First-principles data

When amorphous Si54Mg26Al20 oxide is calculated with HSE (remark: a learned potential made the glass), the computed Eg (with band tails) is 5.54 eV.

We ran r²SCAN with HSE06's shift on La0.5Sc0.5O1.5 glass (remark: a learned potential made the glass) and found that its computed Tauc bandgap Eg is 5.21 eV and its refractive index at 633 nm is 2.097.

We ran r²SCAN with HSE06's shift on Ga2O3-doped ZnO glass (12.4 mol% Ga2O3) (remark: a learned potential made the glass) and found that its refractive index at 633 nm is 1.995.

We ran r²SCAN with HSE06's shift on Se45Te44Sn11 glass (remark: a learned potential made the glass) and found that its refractive index at 1550 nm is 3.789.

When amorphous Si50La35Zr15 oxide is calculated with r²SCAN+rVV10 (remark: a learned potential made the glass), the density ρ is 4.508 g cm⁻³, the tensile modulus is 86.7 GPa, the average number of nearest neighbors per cation is 5.63, the average nearest-neighbor bond length is 2.150 Å and the ΔEf is -3.39 eV atom⁻¹.

When amorphous As40Sb20Se40 is calculated with r²SCAN+D3 (remark: a learned potential made the glass), the formation energy E_f is -0.0286 eV atom⁻¹.

When TiO2-HfO2-La2O3 glass (33.3 mol% HfO2 and 11.1 mol% La2O3, balance TiO2) is calculated with r²SCAN+rVV10 (remark: a learned potential made the glass), the density ρ is 6.166 g cm⁻³, the tensile modulus is 120 GPa, the average number of nearest neighbors per cation is 6.30, the average nearest-neighbor bond length is 2.130 Å and the ΔEf is -3.56 eV atom⁻¹.

We ran r²SCAN on amorphous Mg65Al35 oxide (remark: a learned potential made the glass) and found that its formation energy E_f is -2.904 eV atom⁻¹.

When amorphous Ta50Bi39Ti11 oxide is calculated with r²SCAN with HSE06's shift (remark: a learned potential made the glass), the computed Tauc bandgap Eg is 4.04 eV and the refractive index at 633 nm is 2.280.

When amorphous Si15Ge5Te45Se35 is calculated with r²SCAN+rVV10 (remark: a learned potential made the glass), the density ρ is 4.555 g cm⁻³, the tensile modulus is 15.7 GPa, the mean coordination number is 2.46, the average nearest-neighbor bond length is 2.507 Å and the ΔEf is -0.126 eV atom⁻¹.

We ran r²SCAN+rVV10 on Ge44Te32Se24 glass (remark: a learned potential made the glass) and found that its density ρ is 5.144 g cm⁻³, its tensile modulus is 25.9 GPa, its mean coordination number is 2.87, its average nearest-neighbor bond length is 2.606 Å and its ΔEf is -0.0305 eV atom⁻¹.

We ran r²SCAN with HSE06's shift on Sb41Te39As20 glass (remark: a learned potential made the glass; this method failed a lab check: Tauc gap, between like materials) and found that its computed Tauc bandgap Eg is 0.397 eV.

We ran r²SCAN+rVV10 on C0.85H0.15 glass (2.180 g/cc) (remark: a learned potential made the glass) and found that its tensile modulus is 251 GPa, its mean coordination number is 3.20, its average nearest-neighbor bond length is 1.448 Å, its ΔEf is 0.421 eV atom⁻¹ and its P is 3.2 GPa.

When amorphous P11Se58Te24S7 is calculated with r²SCAN (remark: a learned potential made the glass), the zero-frequency dielectric constant is 16.4.

We ran r²SCAN on glassy Co88Zr12 (remark: a learned potential made the glass) and found that its density ρ is 8.534 g cm⁻³, its average nearest-neighbor bond length is 2.592 Å and its ΔEf is 0.00803 eV atom⁻¹.

When amorphous Si50K28P16B6 oxide is calculated with r²SCAN+rVV10 (remark: a learned potential made the glass), the density ρ is 2.290 g cm⁻³, the tensile modulus is 37.5 GPa, the average number of nearest neighbors per cation is 4.75, the average nearest-neighbor bond length is 2.095 Å and the ΔEf is -2.73 eV atom⁻¹.

We ran r²SCAN+rVV10 on Ta2O5-Nb2O5-Bi2O3 glass (30 mol% Nb2O5 and 14 mol% Bi2O3, balance Ta2O5) (remark: a learned potential made the glass) and found that its density ρ is 6.693 g cm⁻³, its tensile modulus is 74.4 GPa, its average number of nearest neighbors per cation is 5.69, its average nearest-neighbor bond length is 2.010 Å and its ΔEf is -2.80 eV atom⁻¹.

We ran r²SCAN on ZnO-Ga2O3-WO3-SiO2 glass (23.1 mol% WO3, 15.6 mol% Ga2O3 and 10.4 mol% SiO2, balance ZnO) (remark: a learned potential made the glass) and found that its zero-frequency dielectric constant is 11.0.

We ran r²SCAN+rVV10 on amorphous B40Si40Al20 oxide (remark: a learned potential made the glass) and found that its density ρ is 2.140 g cm⁻³, its tensile modulus is 48.3 GPa, its average number of nearest neighbors per cation is 3.62, its average nearest-neighbor bond length is 1.564 Å and its ΔEf is -2.81 eV atom⁻¹.

When Se50Sb20Te16Ge14 glass is calculated with r²SCAN (remark: a learned potential made the glass), the zero-frequency dielectric constant is 16.1.

When Si0.05C0.95 glass (3.284 g/cc) is calculated with r²SCAN+rVV10 (remark: a learned potential made the glass), the tensile modulus is 745 GPa, the mean coordination number is 3.93, the average nearest-neighbor bond length is 1.583 Å, the ΔEf is 0.596 eV atom⁻¹ and the P is 8.1 GPa.

We ran r²SCAN+rVV10 on Si0.51Al0.49O0.77N0.66 glass (remark: a learned potential made the glass) and found that its density ρ is 2.995 g cm⁻³, its tensile modulus is 180 GPa, its average number of nearest neighbors per cation is 4.19, its average nearest-neighbor bond length is 1.776 Å and its ΔEf is -2.15 eV atom⁻¹.

When SiO2-Na2O-B2O3 glass (15.8 mol% Na2O and 10.8 mol% B2O3, balance SiO2) is calculated with r²SCAN (remark: a learned potential made the glass), the zero-frequency dielectric constant is 4.85.

When glassy W61Ir34Pt5 is calculated with r²SCAN (remark: a learned potential made the glass), the density ρ is 19.68 g cm⁻³, the mean coordination number is 12.3, the average nearest-neighbor bond length is 2.812 Å and the ΔEf is 0.102 eV atom⁻¹.

When amorphous Si88Al7B5 oxynitride with 63% N is calculated with r²SCAN+rVV10 (remark: a learned potential made the glass), the density ρ is 2.836 g cm⁻³, the tensile modulus is 182 GPa, the average number of nearest neighbors per cation is 3.96, the average nearest-neighbor bond length is 1.705 Å and the ΔEf is -1.67 eV atom⁻¹.

When Hf0.9Al0.05La0.05O0.78N0.78 glass is calculated with r²SCAN+rVV10 (remark: a learned potential made the glass), the density ρ is 9.605 g cm⁻³, the tensile modulus is 168 GPa, the average number of nearest neighbors per cation is 5.77, the average nearest-neighbor bond length is 2.145 Å and the ΔEf is -2.69 eV atom⁻¹.

When SiO2-Al2O3-Y2O3 glass (22.2 mol% Al2O3 and 8.5 mol% Y2O3, balance SiO2) is calculated with r²SCAN+rVV10 (remark: a learned potential made the glass), the density ρ is 2.887 g cm⁻³, the tensile modulus is 85.0 GPa, the average number of nearest neighbors per cation is 4.41, the average nearest-neighbor bond length is 1.809 Å and the ΔEf is -3.15 eV atom⁻¹.

When amorphous La50Zr36Ti14 oxide is calculated with r²SCAN+rVV10 (remark: a learned potential made the glass), the density ρ is 5.810 g cm⁻³, the tensile modulus is 110 GPa, the average number of nearest neighbors per cation is 6.62, the average nearest-neighbor bond length is 2.308 Å and the ΔEf is -3.70 eV atom⁻¹.

When amorphous Si84B16 oxide is calculated with r²SCAN (remark: a learned potential made the glass), the zero-frequency dielectric constant is 3.64.

When Te50S35Si15 glass is calculated with r²SCAN with HSE06's shift (remark: a learned potential made the glass; this method failed a lab check: Tauc gap, between like materials), the computed Tauc bandgap Eg is 0.804 eV.

We ran r²SCAN on Si0.57Ba0.25Al0.12B0.06O0.56N0.74 glass (remark: a learned potential made the glass) and found that its zero-frequency dielectric constant is 10.1.

We ran r²SCAN with HSE06's shift on S54Ag24Si22 glass (remark: a learned potential made the glass; this method failed a lab check: Tauc gap, between like materials) and found that its computed Tauc bandgap Eg is 2.62 eV.